Computed values

Crystal, Space group, System, Functional, Remark, Result
MgO, -, "magnesium-vacancy-assisted migration of magnesium-site cadmium, path: the lowest for long-range travel, charge -2", DFT-PBEsol, not checked against measurements, "migration barrier 1.98 eV; volume of migration, defined as +∂E_m/∂p 5.4 Å3; minimum ∂E_m/∂ε_biax over orientations, (001) plane, tensile strain positive -124 meV/%; highest slope of migration energy vs. tensile biaxial strain in the (001) plane among hop orientations -47 meV/%; smallest signed change in migration barrier per unit tensile strain over all orientations, uniaxial stress along [110] -142 meV/%; largest (most positive) strain coefficient of the migration energy among orientations, under uniaxial tension along [110] 26 meV/%"
TaSi₂, No. 180, chromium diffusing interstitially, DFT-r2SCAN, not checked against measurements; a lower path may be missing, "E_m along [001] 1.90 eV; E_m (3D) 2.15 eV; formation energy of the highest transition state for Cr migration, referenced to bulk Cr 5.12 eV"
HfB₂, No. 191, "silicon diffusion by exchange with a vacancy, on the Hf sublattice, in a pair with one Hf vacancy", PBEsol on r2SCAN geometries, not checked against measurements; activation energies built on it missed their lab check, "in-plane migration barrier, (001) plane 4.88 eV; upper limit on the migration energy for diffusion in all three dimensions 8.53 eV; E_saddle,max (solute hops) − E_min (solute–vacancy pair) 4.88 eV"
TaN, No. 189, "tin diffusion by exchange with a vacancy, on the Ta sublattice, in a pair with one Ta vacancy", DFT-r2SCAN, not checked against measurements; activation energies built on it missed their lab check, "E_m along [001] 4.74 eV; upper limit on the migration energy for diffusion in all three dimensions 7.09 eV; E_saddle,max (solute hops) − E_min (solute–vacancy pair) 1.09 eV"
NbSi₂, No. 180, antimony diffusing interstitially, optB86b-vdW on r2SCAN geometries, not checked against measurements, "E_m along [001] 2.32 eV; E_m (3D) 2.70 eV; formation energy of the highest transition state for Sb migration, referenced to bulk Sb 6.72 eV"
MoSi2, I4/mmm, V migration by the interstitial mechanism, DFT-r2SCAN, not checked against measurements, "in-plane migration barrier, (001) plane 0.83 eV; E_m (3D) 2.29 eV"
VN, No. 187, iridium diffusing interstitially, RPBE on r2SCAN geometries, not checked against measurements; a lower path may be missing, "E_m along [001] 0.93 eV; upper limit on the migration energy for diffusion in all three dimensions 1.14 eV; formation energy of the highest transition state for Ir migration, referenced to bulk Ir 13.50 eV"
Ti₃SiC₂, No. 194, "tin diffusion by exchange with a vacancy, on the Si sublattice, in a pair with one Si vacancy", DFT-r2SCAN, not checked against measurements; activation energies built on it missed their lab check, "in-plane migration barrier, (001) plane 0.80 eV; E_saddle,max (solute hops) − E_min (solute–vacancy pair) 0.80 eV"